Computed values

A (110) film of InAs (about 11 Å thick, with Sb for the outermost As) was studied in GGA-PBE, where its electron affinity equals 4.00 eV.

A Ga substitutional on Mg (GaMg) in perovskite KMgF3 (space group Pm-3m, no. 221) (1 of 8 replaced) was studied in GGA-PBEsol, where its substitution energy equals 5.42 eV.

Within GGA-PBE, the (11-20) In2AlP2As surface (space group P3m1, no. 156) (6.2 Å thick) is found to have an electron affinity of 4.59 eV.

Within r²SCAN, a Ca substitutional on Na (CaNa) in NaCrSe2 (space group R-3m, no. 166) (1 of 7 replaced) is found to have a calculated widest gap near the Fermi level of 0.987 eV and a calculated gap between filled and empty levels of 0.000 eV.

Within GGA-PBEsol, a neutral Te vacancy (next to 1 Bi and 2 Sb) in a sheet of BiSbTe3 (20-atom cell) is found to have a height between the outermost atoms of 7.369 Å, a mean outward shift of the defect site's first shell of neighbours of -0.053 Å and a largest shift of a host atom of 0.117 Å.

Ga5P4Sb (space group I-4m2, no. 119) was studied in GGA-PBEsol, where its elastic constant C13 equals 53.78 GPa, its elastic constant C33 equals 119.8 GPa and its elastic constant C44 equals 57.37 GPa.

Within GGA-PBE, a neutral vacancy (VSi) (site 2 of 3) in open-framework Si (Si24) (space group Cmcm, no. 63) (36-atom supercell, referenced to the pure elements) is found to have a formation energy of 3.84 eV.

A Ge substitutional on Al (GeAl) (site 1 of 3) in InAl3O6 (space group R3, no. 146) (1 of 12 replaced) was studied in GGA-PBEsol, where its lattice constant a equals 5.007 Å, its lattice constant c equals 13.40 Å and its change in volume per atom equals 1.667 %.